Within r²SCAN, Mg16Hf15CrB64 [P6/mmm] (no spin) is found to have an E_form of -0.57 eV atom⁻¹. Li2Pt3As [R-3m] was studied in r²SCAN, where its net spin moment equals 0.00 μ_B/atom. Within r²SCAN, CsPt8Si8 [P422] is found to have a density of 9.77 g/cm3, a formation energy with respect to competing phases of 43 meV atom⁻¹, a cohesive energy of 5.55 eV atom⁻¹ and a N(E_F) of 0.17 per eV per atom. Within r²SCAN, the hydrogen interstitial (H_i) in TiVC2 [I41/amd] is found to have a change in total magnetic moment of the cell on adding one H atom of 0.00 μB. A (331) slab of Heusler Pd2HfAl [Fm-3m] was studied in r²SCAN, where its workfunction equals 4.38 eV. Within r²SCAN, Ta2NbAu4 [I4/mmm] is found to have a density of 16.74 g/cm3, a formation energy with respect to competing phases of 30 meV atom⁻¹, a cohesive energy of 5.27 eV atom⁻¹ and a N(E_F) of 0.43 per eV per atom. Within r²SCAN, a (101) slab of Nb2N3 [Pnma] is found to have a workfunction of 5.13 eV. Within r²SCAN+U+rVV10, a (310) slab of Cu3TaO4 [C2/c] is found to have a surface energy of 0.89 J/m2. Within r²SCAN, ilmenite-type MnVO3 [P-1] is found to have an incompressibility of 169 GPa. Within r²SCAN, a neutral Al vacancy in Mn5Al2B2 [Cmce] is found to have a vacancy-induced change in total magnetic moment of 0.66 μB. CsInSb [C2/m] was studied in r²SCAN+rVV10, where its incompressibility equals 23 GPa. Within B3LYP, Rh16(BO3)15(NO3) [R3] is found to have a calculated E_gap with SO coupling of 2.73 eV, a density of 5.84 g/cm3 and a formation energy with respect to competing phases of 34 meV atom⁻¹. A (010) slab of Gd4Au2O9 [Pbcn] was studied in r²SCAN, where its IP equals 5.15 eV. A (010) slab of Zn4GaAl5S12 [P1] was studied in r²SCAN, where its surface energy equals 0.51 J/m2. A (111) slab of Dy15AsO24 [P1] was studied in r²SCAN (remark: may be polar), where its surface energy equals 1.07 J/m2. Within r²SCAN, the (100) surface of TlZnB5O10 [Ibam] is found to have an IP of 6.85 eV.